crystal & system & theory & remark & log10 of the site-normalised net rate (s⁻¹) at 150 °C, parallel reactions not considered & log10 of the site-normalised net rate (s⁻¹) at 250 °C, parallel reactions not considered & log10 of the site-normalised net rate (s⁻¹) at 350 °C, parallel reactions not considered \\
\hline
amorphous HfO$_2$ with 6.7 OH per 100 Å² of surface & reaction [C4H4N]* + Hf(NMe2)4 → NMe2* + [C4H4N]Hf(NMe2)3 (Hf(NMe2)4 = tetrakis(dimethylamido)hafnium) at a full inhibitor layer of pyrrole (bound by pyrrole + OH* → C4H4N* + H2O; 3.3 per nm²), less one molecule per cell,, 1.19 nm² cell, gas at 10 Pa & transition-state theory on HSE06-D3(BJ)//r²SCAN+rVV10 & not checked against measurements; from a constrained structure, not a true saddle; one patch of a glass that a learned potential made; the products lie above the transition state; with estimated vibrations & -2.2 & -2.5 & -3.1 \\